Computed values

Sr2HfPbO6 (Amm2, orthorhombic), in the Sr2HfTiO6 lattice
functional: GGA-PBEsol
electron band mass: 0.29 m0

YSc2Ga2N5 (R-3m, rhombohedral)
functional: r²SCAN
electron band mass: 0.43 m0

Zn2SSe (R3m, rhombohedral)
functional: PBEsol+U
electron band mass: 0.15 m0

YAl4BN6 (P3m1, trigonal)
functional: GGA-PBE
remark: doubtful
electron band mass: 1.76 m0

3R-GaSe, (0001) plane strained biaxially by -1.2%
functional: r2SCAN+D3(BJ)
remark: doubtful
electron band mass: 0.33 m0
lab value: unstrained GaSe (phase not stated): electron mass = 1.6 m_e (along c, indirect-gap conduction band minimum)

Y2InAlN4 (P2/m)
functional: GGA-PBEsol
remark: doubtful
electron band mass: 0.41 m0

Sc2GaN3 (P-3m1)
functional: GGA-PBEsol
electron band mass: 0.38 m0

InGaAlAs3 (P3m1)
functional: mBJ
electron band mass: 0.10 m0

Sr2HfZrO6 (I4/m, tetragonal), (001) plane strained biaxially by -1%
functional: GGA-PBE
electron band mass: 0.69 m0

InAl3P2As2 (Pm, monoclinic), (001) plane strained biaxially by +2.4%
functional: MS2
electron band mass: 0.35 m0

Ta2O5 (Pmm2, orthorhombic)
functional: RPBE
electron band mass: 0.57 m0

BaO (P4/nmm)
functional: GGA-PBE
electron band mass: 0.76 m0
lab value: BaO (phase not stated): electron mass = 0.86 m_e (500 to 700 K, polaron, Hall mobility)

KI (Fm-3m, cubic), at a pressure of 3 GPa
functional: r2SCAN+D3(BJ)
electron band mass: 0.47 m0
lab value: KI (Fm-3m) at ambient pressure: electron mass = 0.4 m_e (band mass, cyclotron resonance)

Pb3TeO6 (Cmcm)
functional: LAK
electron band mass: 0.60 m0

AuLi7O4 (R-3m, rhombohedral), at a pressure of 8 GPa
functional: GGA-PBE
electron band mass: 1.11 m0

Ca2ZrTiO6 (P4mm)
functional: GGA-PBEsol
electron band mass: 0.76 m0